First-principles data

## β-sodium disulfide
DFT-r2SCAN results
vibrational free energy (50 K): 33 meV/atom
vibrational free energy (100 K): 29 meV/atom
vibrational free energy (200 K): 11 meV/atom
vibrational free energy (298 K): -18 meV/atom
vibrational free energy (600 K): -149 meV/atom
vibrational free energy (1000 K): -382 meV/atom

## Na2ZnSi2O6 in Fdd2
DFT-r2SCAN results
vibrational free energy (50 K): 80 meV/atom
vibrational free energy (100 K): 79 meV/atom
vibrational free energy (200 K): 70 meV/atom
vibrational free energy (298 K): 54 meV/atom
vibrational free energy (600 K): -27 meV/atom
vibrational free energy (1000 K): -188 meV/atom

## monoclinic CaCrF$_{5}$ in C2/c, No. 15
r2SCAN+U results
vibrational free energy (50 K): 54 meV/atom
vibrational free energy (100 K): 52 meV/atom
vibrational free energy (200 K): 40 meV/atom
vibrational free energy (298 K): 20 meV/atom
vibrational free energy (600 K): -80 meV/atom
vibrational free energy (1000 K): -270 meV/atom

## cubic nickel disilicide in Fm-3m, No. 225
DFT-r2SCAN results
vibrational free energy (50 K): 53 meV/atom
vibrational free energy (100 K): 51 meV/atom
vibrational free energy (200 K): 43 meV/atom
vibrational free energy (298 K): 25 meV/atom
vibrational free energy (600 K): -68 meV/atom
vibrational free energy (1000 K): -248 meV/atom

## tetragonal CaMg$_{2}$MnS$_{4}$ in I4/mmm, No. 139
DFT-r2SCAN results
vibrational free energy (50 K): 37 meV/atom
vibrational free energy (100 K): 35 meV/atom
vibrational free energy (200 K): 20 meV/atom
vibrational free energy (298 K): -5 meV/atom
vibrational free energy (600 K): -124 meV/atom
vibrational free energy (1000 K): -341 meV/atom

## monoclinic Er(OH)$_{2}$Cl in P2$_{1}$/m, No. 11
r2SCAN+rVV10 results
vibrational free energy (50 K): 139 meV/atom
vibrational free energy (100 K): 137 meV/atom
vibrational free energy (200 K): 128 meV/atom
vibrational free energy (298 K): 113 meV/atom
vibrational free energy (600 K): 35 meV/atom
vibrational free energy (1000 K): -117 meV/atom

## rhombohedral CaInF$_{3}$ in R3m, No. 160
DFT-r2SCAN results
vibrational free energy (50 K): 36 meV/atom
vibrational free energy (100 K): 31 meV/atom
vibrational free energy (200 K): 13 meV/atom
vibrational free energy (298 K): -16 meV/atom
vibrational free energy (600 K): -147 meV/atom
vibrational free energy (1000 K): -379 meV/atom

## orthorhombic CsTbCdSe$_{3}$ in Cmcm, No. 63
r2SCAN+rVV10 results
vibrational free energy (50 K): 19 meV/atom
vibrational free energy (100 K): 12 meV/atom
vibrational free energy (200 K): -17 meV/atom
vibrational free energy (298 K): -58 meV/atom
vibrational free energy (600 K): -227 meV/atom
vibrational free energy (1000 K): -511 meV/atom

## rhombohedral CaGa$_{2}$As$_{2}$O$_{7}$ in R32, No. 155
DFT-r2SCAN results
vibrational free energy (50 K): 66 meV/atom
vibrational free energy (100 K): 63 meV/atom
vibrational free energy (200 K): 52 meV/atom
vibrational free energy (298 K): 33 meV/atom
vibrational free energy (600 K): -62 meV/atom
vibrational free energy (1000 K): -243 meV/atom

## Gd2GeB2O8 in Pbcn
DFT-r2SCAN results
vibrational free energy (50 K): 91 meV/atom
vibrational free energy (100 K): 90 meV/atom
vibrational free energy (200 K): 82 meV/atom
vibrational free energy (298 K): 69 meV/atom
vibrational free energy (600 K): -2 meV/atom
vibrational free energy (1000 K): -148 meV/atom

## Cr3Si-type Nb$_{3}$Pt
DFT-r2SCAN results
vibrational free energy (50 K): 25 meV/atom
vibrational free energy (100 K): 21 meV/atom
vibrational free energy (200 K): -2 meV/atom
vibrational free energy (298 K): -36 meV/atom
vibrational free energy (600 K): -183 meV/atom
vibrational free energy (1000 K): -437 meV/atom

## Ba5Te4Se in Immm
r2SCAN+rVV10 results
vibrational free energy (50 K): 14 meV/atom
vibrational free energy (100 K): 5 meV/atom
vibrational free energy (200 K): -28 meV/atom
vibrational free energy (298 K): -73 meV/atom
vibrational free energy (600 K): -256 meV/atom
vibrational free energy (1000 K): -560 meV/atom

## tetragonal Gd$_{5}$In$_{3}$O in I4/mcm, No. 140
DFT-r2SCAN results
vibrational free energy (50 K): 21 meV/atom
vibrational free energy (100 K): 14 meV/atom
vibrational free energy (200 K): -14 meV/atom
vibrational free energy (298 K): -54 meV/atom
vibrational free energy (600 K): -219 meV/atom
vibrational free energy (1000 K): -499 meV/atom

## tetragonal Ba$_{2}$Zr$_{6}$BCl$_{17}$ in I4/m, No. 87
r2SCAN+rVV10 results
vibrational free energy (50 K): 35 meV/atom
vibrational free energy (100 K): 31 meV/atom
vibrational free energy (200 K): 13 meV/atom
vibrational free energy (298 K): -16 meV/atom
vibrational free energy (600 K): -147 meV/atom
vibrational free energy (1000 K): -379 meV/atom

## monoclinic Li$_{2}$FeF$_{5}$ in C2/c, No. 15
r2SCAN+U results
vibrational free energy (50 K): 56 meV/atom
vibrational free energy (100 K): 55 meV/atom
vibrational free energy (200 K): 45 meV/atom
vibrational free energy (298 K): 27 meV/atom
vibrational free energy (600 K): -67 meV/atom
vibrational free energy (1000 K): -248 meV/atom

## cubic Co$_{2}$MnSe$_{4}$ in Fd-3m, No. 227
DFT-r2SCAN results
vibrational free energy (50 K): 35 meV/atom
vibrational free energy (100 K): 33 meV/atom
vibrational free energy (200 K): 17 meV/atom
vibrational free energy (298 K): -9 meV/atom
vibrational free energy (600 K): -132 meV/atom
vibrational free energy (1000 K): -353 meV/atom

## rhombohedral lanthanum oxide in R-3c, No. 167
DFT-r2SCAN results
vibrational free energy (50 K): 45 meV/atom
vibrational free energy (100 K): 42 meV/atom
vibrational free energy (200 K): 29 meV/atom
vibrational free energy (298 K): 5 meV/atom
vibrational free energy (600 K): -106 meV/atom
vibrational free energy (1000 K): -312 meV/atom

## monoclinic MnPtAsO$_{6}$ in C2/c, No. 15
r2SCAN+U results
vibrational free energy (50 K): 76 meV/atom
vibrational free energy (100 K): 76 meV/atom
vibrational free energy (200 K): 69 meV/atom
vibrational free energy (298 K): 56 meV/atom
vibrational free energy (600 K): -17 meV/atom
vibrational free energy (1000 K): -168 meV/atom

## Sr2Sc2(B2O5)(BO3)2 in P-1
DFT-r2SCAN results
vibrational free energy (50 K): 95 meV/atom
vibrational free energy (100 K): 93 meV/atom
vibrational free energy (200 K): 85 meV/atom
vibrational free energy (298 K): 71 meV/atom
vibrational free energy (600 K): -4 meV/atom
vibrational free energy (1000 K): -154 meV/atom

## rhombohedral MgZnTeSe in R3m, No. 160
r2SCAN+rVV10 results
vibrational free energy (50 K): 29 meV/atom
vibrational free energy (100 K): 23 meV/atom
vibrational free energy (200 K): 1 meV/atom
vibrational free energy (298 K): -31 meV/atom
vibrational free energy (600 K): -175 meV/atom
vibrational free energy (1000 K): -426 meV/atom

## monoclinic MnCr$_{2}$Se$_{4}$ in C2/m, No. 12
DFT-r2SCAN results
vibrational free energy (50 K): 31 meV/atom
vibrational free energy (100 K): 27 meV/atom
vibrational free energy (200 K): 9 meV/atom
vibrational free energy (298 K): -20 meV/atom
vibrational free energy (600 K): -152 meV/atom
vibrational free energy (1000 K): -387 meV/atom

## monoclinic Zr(PO$_{4}$)F in C2/c, No. 15
DFT-r2SCAN results
vibrational free energy (50 K): 85 meV/atom
vibrational free energy (100 K): 83 meV/atom
vibrational free energy (200 K): 74 meV/atom
vibrational free energy (298 K): 59 meV/atom
vibrational free energy (600 K): -21 meV/atom
vibrational free energy (1000 K): -178 meV/atom

## monoclinic AgNiF$_{6}$ in P2$_{1}$/c, No. 14
r2SCAN+U results
vibrational free energy (50 K): 52 meV/atom
vibrational free energy (100 K): 50 meV/atom
vibrational free energy (200 K): 39 meV/atom
vibrational free energy (298 K): 19 meV/atom
vibrational free energy (600 K): -81 meV/atom
vibrational free energy (1000 K): -270 meV/atom

## vacancy-ordered double perovskite cesium hexabromostannate in Fm-3m, No. 225
r2SCAN+rVV10 results
vibrational free energy (50 K): 15 meV/atom
vibrational free energy (100 K): 6 meV/atom
vibrational free energy (200 K): -27 meV/atom
vibrational free energy (298 K): -73 meV/atom
vibrational free energy (600 K): -256 meV/atom
vibrational free energy (1000 K): -560 meV/atom